* BaPbZr2O6 (barium lead zirconium oxide) in Pmm2, +3% biaxial strain in the (001) plane: DFT (PBE) mean atomic volume 15.7 Å³/atom
* TaSi2C3 in P3m1, -0.8% biaxial strain in the (0001) plane: DFT (PBEsol) mean atomic volume 11.4 Å³/atom